intermetallic YNi₂ [P6/mmm, hexagonal] by DFT (PBE) -> density 6.57 g/cm^3, cohesive energy 4.96 eV atom⁻¹, DOS(EF) 0.90 per eV per atom
RbLi₂CuS₂ (rubidium lithium copper sulfide) [I4/mmm, tetragonal] by r²SCAN+rVV10 -> density 2.94 g/cm^3, E_hull (compound itself excluded from the hull) 50 meV/atom, cohesive energy 3.53 eV atom⁻¹
intermetallic Mg₂PdPt [P4/mmm, tetragonal] by DFT (r2SCAN) -> cell volume per atom 15.5 Å3/atom
calcium nitride chloride (Ca₂NCl) [R3̄m, rhombohedral] by hybrid DFT (HSE06) -> net spin moment 0.00 Bohr magnetons per atom
Ba3Ga4Si2 [P-62m] by DFT (r2SCAN) -> calculated VBM–CBM gap 0.00 eV
LuCuMgS3 [Cmcm] by DFT (r2SCAN) -> formation energy -1.50 eV atom⁻¹
Tl₂PdBr₅Cl [I4mm, tetragonal] by hybrid DFT (HSE06) -> calculated minimum direct band gap 1.26 eV
ScNiAl4 [Cmcm] by DFT (r2SCAN) -> net spin moment 0.00 Bohr magnetons per atom
TcO(SO₄) [C2/c, monoclinic] by DFT (r2SCAN) -> cell volume per atom 12.5 Å3/atom
Cs₂FeO(PO₄) [Cc, monoclinic] by r²SCAN+U -> calculated VBM–CBM gap 3.08 eV
wurtz-stannite Ag2HgGeS4 [Pmn21] by DFT (r2SCAN) -> formation energy -0.30 eV atom⁻¹
Ti₇Pt₂B₁₀ (titanium platinum boride) [Cmmm, orthorhombic] by DFT (PBE) -> net spin moment 0.00 Bohr magnetons per atom
ε-iron(III) oxyhydroxide by DFT (r2SCAN) -> modulus of rigidity (G) 85 GPa, Young's modulus 212 GPa
Cu₂MgTiO₄ (copper magnesium titanium oxide) [P2/m, monoclinic], non-spin-polarized by DFT (r2SCAN) -> bulk modulus B0 151 GPa
SnBiAsTe [P21/m] by rev-vdW-DF2 -> cell volume per atom 29.3 Å3/atom
Sc₃Cu₃Sb₄ (scandium copper antimonide) [I4̄3d, cubic] by G0W0 with the Wannier-Mott model (from r²SCAN) -> energy of the lowest-lying direct excitonic state at the G₀W₀+BSE level 0.70 eV
tripotassium phosphide (K₃P) [P6₃/mmc, hexagonal] by DFT (r2SCAN) -> integrated intensity of the strongest infrared band 332 km/mol per formula unit, total IR intensity per unit volume 5.98 km/mol per Å³, IR intensity ratio I_max/ΣI 40 %, highest Γ-point phonon frequency without LO–TO splitting 177 cm-1
NiV(BO₃)₂ [R3̄, rhombohedral] by r²SCAN+U -> largest atomic magnetic moment 1.72 μ_B, spontaneous magnetization 0.00 T, energy change from FM to the most stable non-FM ordering -16.7 meV per magnetic atom
Pb₂Mn₇O₉ (lead manganese oxide) [Imm2, orthorhombic] by r²SCAN+U -> cell volume per atom 15.3 Å3/atom
HgSiN₂ [Pna2₁, orthorhombic] by DFT (r2SCAN) -> net spin moment 0.00 Bohr magnetons per atom
Cs₂CoSiO₅ [R3m, rhombohedral] by r²SCAN+U -> net spin moment 0.00 Bohr magnetons per atom
thallous selenite (Tl₂SeO₃) [Cm, monoclinic] by DFT (r2SCAN) -> net spin moment 0.00 Bohr magnetons per atom
intermetallic BaHgSn [P6₃/mmc, hexagonal], compare: mixture by DFT (PBEsol) -> DFT energy gap at the PBEsol level 0.00 eV
intermetallic GdYGa₂Al₂ [P6̄m2, hexagonal] by DFT (r2SCAN) -> net spin moment 0.00 Bohr magnetons per atom